Computed values

Task: estimate the r2SCAN result for the Co5CrGa4 (110) surface [P4/mmm] (d_slab = 8.0 Å).
Answer: total magnetic moment per atom 0.7 μ_B/atom

Q: What does PBEsol+SOC give for the Cu2P2U (11-20) surface [P-3m1] (d_slab = 5.8 Å)?
A: The total magnetic moment per atom is 0.3 μ_B/atom.

Task: estimate the LDA result for the CrN (101) surface [I4/m] (d_slab = 8.5 Å).
Answer: total magnetic moment per atom 0.4 μ_B/atom

Q: What does r2SCAN+rVV10 give for the (0001) surface of CoAl3 [P63/mmc] (3.7 Å film)?
A: The total magnetic moment per atom is 0.2 μ_B/atom.

Task: estimate the r2SCAN result for the NiRh2 (10-10) surface [P-3m1] (d_slab = 9.1 Å).
Answer: total magnetic moment per atom 0.5 μ_B/atom

Task: estimate the optB88-vdW result for a thin film exposing the (110) face of AuSc (approximately 14 Å thick, with Ti on the outermost Sc sites).
Answer: total magnetic moment per atom 0.3 μ_B/atom

Q: What does LDA give for the Fe5Sn (10-10) surface [P-3m1] (d_slab = 7.1 Å)?
A: The total magnetic moment per atom is 2.0 μ_B/atom.

Task: estimate the rVV10 result for GdSI [Pmmn].
Answer: total magnetic moment per atom 2.3 μ_B/atom

Task: estimate the r2SCAN+rVV10 result for CrZrTaC3 [Imm2].
Answer: total magnetic moment per atom 0.4 μ_B/atom

Task: estimate the PBEsol result for CrPd8 [I4/mmm].
Answer: total magnetic moment per atom 0.2 μ_B/atom

Q: What does PBEsol+SOC give for the (100) surface of MnFe2Pt [I4/mmm] (3.6 Å film) (remark: not the ground state)?
A: The total magnetic moment per atom is 2.5 μ_B/atom.

Task: estimate the PBEsol result for the Al4Fe5W (101) surface [P4/mmm] (d_slab = 5.6 Å).
Answer: total magnetic moment per atom 0.6 μ_B/atom

Task: estimate the HSEsol result for the BGaMn (110) surface [Cmmm] (d_slab = 5.5 Å).
Answer: total magnetic moment per atom 0.5 μ_B/atom

Task: estimate the HSE06 result for CsVP2S7 [C2].
Answer: total magnetic moment per atom 0.2 μ_B/atom

Task: estimate the HSE06 result for the CoFeNiPd (110) surface [P4mm] (d_slab = 7.2 Å).
Answer: total magnetic moment per atom 1.6 μ_B/atom

Q: What does r2SCAN give for CuNi [R-3m]?
A: The total magnetic moment per atom is 0.3 μ_B/atom.